Calculated properties

α-GaN, Ca dopant on a Ga site, charge +1, spin 1, about Cs symmetry, nucleus: Ga with 4 N at 1.93 to 1.95 Å, 3.4 Å from the atom with the most spin, mean of 2 alike by r2SCAN on HSE06 geometries (remark: the isotropic part lacks core polarization; in a test radical the isotropic part was over 25% off the all-electron value) → isotropic ⁶⁹Ga hyperfine coupling a -10.9 MHz, axial ⁶⁹Ga hyperfine coupling b (A∥ = a + 2b) 0.31 MHz
β-Ga2O3, F dopant on an O site adjacent to a Ti dopant on a Ga site, charge +1, spin 1/2, on the O site with 3 Ga at a mean 1.91 Å and the Ga site with 6 O at a mean 2.00 Å, about C1 symmetry, nucleus: Ga with 4 O at 1.83 to 1.86 Å, 3.34 Å from the atom with the most spin by HSE06 hybrid DFT (remark: rough, as it's sensitive to the k-mesh; the isotropic part lacks core polarization) → isotropic ⁶⁹Ga hyperfine coupling a 37.3 MHz, axial ⁶⁹Ga hyperfine coupling b (A∥ = a + 2b) 1.40 MHz